Simulation summary

Q: What does PBEsol give for a (0001)-cut slab of Mg2Pd4Sc3 (about 9 Å thick (on the ordered crystal's own axes), with Hf for the outermost Sc)?
A: The work function is 3.1 eV.

Task: estimate the PBEsol result for a chlorine-for-oxygen substitution in cubic NbO (niobium monoxide) (Pm-3m, No. 221) (1 in 12).
Answer: lattice parameter a 4.248 Å, average of the 4 shortest interatomic distances from the doping site 2.323 Å and atomic volume change ΔΩ/Ω_0 4.053 %

Task: estimate the mBEEF result for a (100)-cut slab of AgAlZr (about 11 Å thick).
Answer: near-Fermi-level density of states (DOS, window half-width ≈ 0.2 eV) 0.699 states/eV per atom

Q: What does r2SCAN give for a hexagonal GeIrLa(11-20) slab (P6_3/mmc, No. 194) (4.3 Å film)?
A: The ⟨d_NN⟩ is 2.593 Å, the film thickness t from the outermost nuclear positions is 3.085 Å and the closest atom–atom distance is 2.403 Å.

Task: estimate the r2SCAN+rVV10 result for tetragonal NiB (nickel monoboride) (I4_1/amd, No. 141).
Answer: near-Fermi-level density of states (DOS, window half-width ≈ 0.2 eV) 0.545 states/eV per atom

Q: What does HSE06 give for rhombohedral C3Lu8N (R-3m, No. 166)?
A: The ΔH_f is -0.7 eV per atom.

Q: What does PBEsol give for Li2CaBr4 (C2/m)?
A: The harmonic mean of the directional hole effective masses is 1.020 m_0, the Voigt–Reuss–Hill shear modulus is 6.14 GPa, the Young's modulus (Voigt–Reuss–Hill average) is 15.80 GPa, the Poisson's ratio (Voigt–Reuss–Hill average) is 0.286 and the v_L (polycrystal) is 2.536 km/s.

Task: estimate the r2SCAN result for monoclinic AlNb2O8V (Cm, No. 8).
Answer: theoretical band gap 0.6 eV